Computed values

compound  case  theory  shortest adsorbate–surface Cl–Ru distance [Å]
ClF3 adsorbed on bare Ru(0001)  coverage 0.99 per nm², reacted: split into Cl (on Ru) and 3 × F (on Ru), 3 Cl-F bonds opened  vdW-DF2  2.57